At the GGA-PBEsol level, AuCuIn2O4 (gold copper indium oxide) in C2/m (under uniaxial strain of -2.4% in the [100] direction, other dimensions fixed) (remark: doubtful) shows a reciprocal of the direction-averaged inverse hole effective mass of 1.023 m_e.
According to r²SCAN, layered LiCoO2 in R-3m has a computed minimum direct band gap of 1.956 eV.
At the r²SCAN level, a 2D sheet of ReSeTe shows a density of states N(E) averaged over approximately EF ± 0.2 eV of 0.323 states/eV per atom.
According to GGA-PBEsol, a 2D sheet of germanium(II) telluride (biaxially strained in plane by -1%) has an ionisation energy of 3.91 eV.
According to revPBE, Sr2CaTi2O7 (strontium calcium titanium oxide) in I4mm (under biaxial strain of +1.5% in the (100) plane) has a CBM effective mass of 0.62 m_e.
According to GGA-PBE, HfZrSi2O8 in I-4 (same cell size and shape as HfZrGe2O8) has a nearest-neighbor distance averaged over all atoms of 1.779 Å and a ⟨d⟩ from the Si site to its 4 NNs of 1.694 Å.
At the DFT-LDA level, PbHg4SeTe4 in R3m shows a volume per atom of 34.5 Å3/atom.
According to GGA-PBEsol, Cu6SeS5 in P3m1 has a unit-cell edge length a of 3.764 Å, a c of 16.41 Å, a density of 5.119 g/cm³, a nearest-neighbor distance averaged over all atoms of 2.211 Å, a d_min(S–first shell) of 2.101 Å and a maximum first-shell bond length around sulfur of 2.319 Å.
According to rev-vdW-DF2, NbSnS2Se2 in P3m1 (under biaxial strain of -0.8% in the (0001) plane) has a volume per atom of 22.5 Å3/atom.
According to rVV10, CuAl intermetallic in P-6m2 has a computed band gap of 0.00 eV. In experiments on CuAl (body-centered orthorhombic), the band gap is 0 eV (metallic, no gap).
According to PBE+D3(BJ), 2H-stannic sulfide has a volume per atom of 22.5 Å3/atom.
According to TASK, InAlP2 (indium aluminum phosphide) in P3m1 has a reciprocal of the direction-averaged inverse hole effective mass of 0.383 m_e.
According to DFT-LDA, TaVTe8 (tantalum vanadium telluride) in P422 has a density of states N(E) averaged over approximately EF ± 0.2 eV of 0.371 states/eV per atom and a largest atomic spin magnetic moment of 0.000 μB.
At the PET-OMat-S (machine-learned potential) level, Fe2IrPd in P4/mmm (+1.6% biaxial strain in the (001) plane) shows an energy relative to the unstrained structure of 3.723 meV/atom and a mean in-plane stress σ∥ (positive = tensile) of 2.587 GPa.
According to GGA-PBE, NaLiTaNbO6 in R3 (under biaxial strain of +3.6% in the (0001) plane) (remark: doubtful) has a reciprocal of the direction-averaged inverse hole effective mass of 2.834 m_e.
According to vdW-DF, Ru4IrCu3Al6 intermetallic in Amm2 has a density of states N(E) averaged over approximately EF ± 0.4 eV of 0.483 states/eV per atom.